Computed values

Crystal & Space group & Theory & Atomic volume [Å³/atom] \\
\hline
BiSb$_3$Te$_6$ & Cm, No. 8 & rVV10 & 35 \\
Hf$_2$Br$_5$Cl & Amm2, No. 38 & r2SCAN+D3(BJ) & 30 \\
WRuCoNi & Pmmm, No. 47 & r2SCAN+rVV10 & 12 \\
Ir$_5$Tl & Cmmm, No. 65 & HSE06 hybrid DFT & 15 \\
MgHg$_2$Se$_3$ & Cm, No. 8 & PET-OMat-S (machine-learned potential) & 29 \\
K$_2$HfTeO$_6$ & Fm-3m, No. 225 & r2SCAN+D3(BJ) & 13 \\
KAuICl & Cm, No. 8 & r2SCAN meta-GGA & 45 \\
Ba$_2$Y$_2$AsP & Imma, No. 74 & HSE03 & 37 \\